{"formula": "AlB2N3", "sg": "Imm2", "case": "sheared by +0.75% between the [010] and [001] axes", "xc": "mBJ", "mean electron effective mass [m_e]": 0.43}
{"formula": "GaAlO3", "sg": "R32", "case": "(11-20) plane strained biaxially by -1.2%", "xc": "GGA-PBEsol", "mean electron effective mass [m_e]": 0.33}
{"formula": "BiTaC2", "sg": "P63mc", "xc": "GGA-PBE", "mean electron effective mass [m_e]": 0.56}
{"formula": "Cs2MnSnTe4", "sg": "Fddd", "case": "+2.4% [010] uniaxial strain", "xc": "GGA-PBE", "mean electron effective mass [m_e]": 0.35}
{"formula": "PbS2O5", "sg": "P21/c", "xc": "TPSS", "mean electron effective mass [m_e]": 1.63}
{"formula": "Ga2YBN4", "sg": "Pm", "xc": "GGA-PBEsol", "mean electron effective mass [m_e]": 0.22}
{"formula": "Sc6InN7", "sg": "Immm", "case": "sheared by +2.25% between the [100] and [001] axes", "xc": "DFT-LDA", "remark": "doubtful: the gap is so narrow that the bands may be inverted", "mean electron effective mass [m_e]": 0.24}
{"formula": "HfTiZr2O8", "sg": "P-42m", "case": "+3% [001] uniaxial strain", "xc": "GGA-PBE", "remark": "doubtful", "mean electron effective mass [m_e]": 2.55}
{"formula": "NaLi3C2O6", "sg": "C2/m", "case": "at 12 GPa", "xc": "PBE+D3", "mean electron effective mass [m_e]": 1.77}
{"formula": "B6N5As", "sg": "R32", "case": "at 4.5 GPa", "xc": "GFN1-xTB (tight binding)", "mean electron effective mass [m_e]": 0.78}
{"formula": "AlNbO4", "sg": "P-4m2", "case": "at 6 GPa", "xc": "optB88-vdW", "remark": "doubtful", "mean electron effective mass [m_e]": 0.75}
{"formula": "BN", "case": "2D form", "xc": "GGA-PBEsol", "mean electron effective mass [m_e]": 0.93}
{"formula": "CsCu2Cl3", "sg": "Cmcm", "case": "(001) plane strained biaxially by +4.5%", "xc": "GLLB-SC", "mean electron effective mass [m_e]": 0.54}
{"formula": "Rb3ScCl6", "sg": "Fm-3m", "xc": "SCAN", "remark": "doubtful", "mean electron effective mass [m_e]": 2.47}
{"formula": "In3P2As", "sg": "I-4m2", "case": "(100) plane strained biaxially by -1.6%", "xc": "r²SCAN", "mean electron effective mass [m_e]": 0.06}
{"formula": "Bi2Te3", "sg": "R-3m", "case": "-0.75% biaxial strain in the (0001) plane", "xc": "GGA-PBEsol", "remark": "doubtful: the gap is so narrow that the bands may be inverted", "mean electron effective mass [m_e]": 0.08, "observed": "unstrained Bi2Te3 (tetradymite, R-3m): electron mass 0.58 m_e (density-of-states)"}
{"formula": "SnGeS4", "sg": "I-4", "case": "+2.4% [100] uniaxial strain", "xc": "GGA-PBE", "mean electron effective mass [m_e]": 0.39}
{"formula": "ScAl5WO12", "sg": "P1", "xc": "GGA-PBEsol", "mean electron effective mass [m_e]": 3.06}
{"formula": "HfGeO4", "sg": "P-4m2", "xc": "GGA-PBEsol", "mean electron effective mass [m_e]": 0.24}
{"formula": "KLiTa2O6", "sg": "R3", "xc": "rev-vdW-DF2", "mean electron effective mass [m_e]": 0.64}
{"formula": "Sn2SSe", "sg": "P21/m", "xc": "DFT-LDA", "mean electron effective mass [m_e]": 0.19}
{"formula": "Zn6S3SeTe2", "sg": "P3m1", "case": "(0001) plane strained biaxially by +1.6%", "xc": "GGA-PBEsol", "mean electron effective mass [m_e]": 0.12}
{"formula": "In2GaAlO6", "sg": "P-6m2", "xc": "GGA-PBE", "mean electron effective mass [m_e]": 0.22}
{"formula": "RbBe2BO3F2", "sg": "R32", "case": "(0001) plane strained biaxially by -2.4%", "xc": "GGA-PBEsol", "mean electron effective mass [m_e]": 0.55}
{"formula": "PbZrO2Se", "sg": "P4mm", "case": "+2% biaxial strain in (100), no Poisson relaxation", "xc": "GGA-PBE", "remark": "doubtful", "mean electron effective mass [m_e]": 0.54}
{"formula": "Ge3Si3N8", "sg": "R3", "case": "sheared by +4.5% between the [0001] and [11-20] axes", "xc": "GGA-PBEsol", "mean electron effective mass [m_e]": 0.36}
{"formula": "Sc2Si2O7", "sg": "C2/m", "case": "in the unit cell of Lu2Si2O7", "xc": "GGA-PBE", "mean electron effective mass [m_e]": 2.23}
{"formula": "Sr2CrN3", "sg": "P-1", "case": "at 6 GPa", "xc": "GGA-PBEsol", "mean electron effective mass [m_e]": 1.11}
{"formula": "Na2SnMoO6", "sg": "R-3", "xc": "r²SCAN", "remark": "doubtful", "mean electron effective mass [m_e]": 1.13}
{"formula": "HfZrGe2O8", "sg": "I-4", "case": "(001) plane strained biaxially by +1.6%", "xc": "GGA-PBEsol", "mean electron effective mass [m_e]": 0.78}
{"formula": "Bi3AsSe6", "case": "sheet, +4.8% uniaxial strain along a shortest lattice vector", "xc": "r²SCAN", "mean electron effective mass [m_e]": 0.14}
{"formula": "CdZnSi4O10", "sg": "Amm2", "xc": "r²SCAN", "mean electron effective mass [m_e]": 0.44}